First-principles data

At the HSE06 level, an O vacancy in the near-interface region of amorphous Al2O3 on (001)-oriented bixbyite In2O3 (0.1 Å into the amorphous Al2O3 from interface 1) (remark: one site in one model; a nearby site is lower; a lower state of another sort isn't counted; includes a wider rearrangement of the stack; a lower structure may be missing; this method missed its lab check) shows a charge-transition level (+2/0) above the valence band edge of bixbyite In2O3 of 2.51 eV.